DFT results

| compound | symmetry | case | theory | remark | result |
|---|---|---|---|---|---|
| MgHf2C | R3m, No. 160 | C-site Si, 1-in-7 replacement | r²SCAN | - | a-axis length 3.334 Å; cell parameter along the c axis 23.54 Å; mean dopant–neighbour distance over the 6 closest atoms 2.491 Å; change in average atomic volume 3.550 % |
| Z phase (NbCrN) | - | Nb-site W, 1-in-8 replacement | PBEsol+DMFT | - | largest persistent d-electron local moment in the paramagnet 0.150 μB; maximum instantaneous local moment of a d shell 1.909 μB |
| Mn3Al10 | P63/mmc, No. 194 | Al-site Ga (13-fold site), 1-in-20 replacement | r²SCAN | - | a-axis length 7.501 Å; cell parameter along the c axis 7.847 Å; mean dopant–neighbour distance over the 13 closest atoms 2.836 Å; change in average atomic volume 0.046 % |
| Pd2Te | - | thin (001)-oriented layer, roughly 12 angstroms thick | r²SCAN | - | near-Fermi-level density of states (DOS, window half-width ≈ 0.2 eV) 0.537 states/eV per atom |
| AgIn2 | Fm-3m | neutral Ag vacancy, 24-atom cell, Ag-rich | BLYP | doubtful: it includes the strain energy of another functional's geometry | defect formation energy -0.39 eV |
| Al6BP7 | R3m, No. 160 | neutral Al vacancy (site 6 of 6), 56-atom cell, μi = μi(pure element) | LDA | doubtful: it includes the strain energy of another functional's geometry | defect formation energy 4.64 eV |
| Hf3VSe6Te2 | Pm, No. 6 | two-dimensional crystal, layer number N = 1 | r²SCAN+D3(BJ) | - | near-Fermi-level density of states (DOS, window half-width ≈ 0.2 eV) 0.267 states/eV per atom; spin polarisation in the vicinity of the Fermi level 60.98 %; maximum local spin moment 1.618 μB |
| YLuAu6 | Pmm2, No. 25 | - | PBEsol | - | longitudinal wave velocity of the polycrystalline aggregate 3.351 km s⁻¹; transverse elastic wave velocity in the polycrystal 1.526 km s⁻¹; Debye characteristic temperature from elastic data 192.5 K |
| Ba3Ti2SnO9 | P-3m1 | neutral Ti vacancy, 30-atom cell | HSE06 | - | computed maximum bandgap in the neighbourhood of the Fermi energy 1.748 eV; computed highest occupied to lowest unoccupied eigenvalue gap 0.000 eV; net spin magnetization integrated over the cell 4 μB; maximum local spin moment 0.689 μB |
| double perovskite Sc2MnNiO6 | - | - | r²SCAN | not the ground state | V/N 9.8 A^3/atom |
| Bi4Sb2SeTe8 | P3m1, No. 156 | - | vdW-DF-cx | - | computed maximum bandgap in the neighbourhood of the Fermi energy 0.323 eV; computed highest occupied to lowest unoccupied eigenvalue gap 0.323 eV |
| chalcopyrite silver indium selenide | I-42d, No. 122 | Ag-site Ta, 1-in-8 replacement | r²SCAN+D3(BJ) | - | substitution energy E_sub 2.46 eV |
| MgGeSn2O6 | R3, No. 146 | Sn-site Ga (site 2 of 2), 1-in-8 replacement | LDA | - | net spin magnetization integrated over the cell 0.998 μB; maximum local spin moment 0.208 μB |
| HfTiInAl | P4mm | neutral Ti-on-Hf antisite, 32-atom cell, from the pure elements | PET-OMAD-S (machine-learned potential) | - | defect formation energy 0.00 eV |
| KLiS | P4/nmm, No. 129 | (100)-oriented surface, 4.3 Å thick film | LDA | - | ionization potential 3.07 eV |
| ScCu9Ga2 | R-3m | In substituting for Ga, 1 in 8 | HSE06 | - | substitution energy E_sub -0.19 eV |